First-principles data

According to ωB97M-V//ωB97X-D3(BJ), gaseous YCl3(thf) (name: trichloro(tetrahydrofuran)yttrium) has a Y 4d share of the extra electron's orbital in the relaxed anion of 36 %, a Y 5s share of the extra electron's orbital in the relaxed anion of 34 %, a share of the extra electron's orbital in the relaxed anion that lies outside the free atoms' occupied shells of 23 % and a root-mean-square radius of the extra electron's orbital in the relaxed anion of 2.3 Å.